Simulation summary

1. Co₂Cu₂Ni₃ [Cm, monoclinic]: vdW-DF-C09 (remark: doubtful: it includes the strain energy of another functional's geometry) formation energy 0.05 eV per atom
2. AlInS₃ [Cmc2₁, orthorhombic]: r2SCAN+D3(BJ) formation energy -1.09 eV per atom
3. Ba₄NiP₁₂Pt₇ [P-1, triclinic]: r²SCAN (remark: doubtful: it includes the strain energy of another functional's geometry) formation energy -1.00 eV per atom
4. BiO₈SbSc₂ [Cmmm, orthorhombic]: LAK (remark: doubtful: it includes the strain energy of another functional's geometry) formation energy -2.44 eV per atom
5. Y2ZnAl [Fm-3m]: r2SCAN+D3(BJ)-ATM+SOC formation energy -0.45 eV per atom
6. Ti5AlSn2 [I4/mcm]: r²SCAN formation energy -0.42 eV per atom
7. Ba₂GaPdRh [P4/nmm, tetragonal]: r²SCAN formation energy -0.59 eV per atom
8. Br₄KOOs [C2/m, monoclinic], two-dimensional structure, 1-layer-thick film: r2SCAN+D3(BJ) formation energy -1.02 eV per atom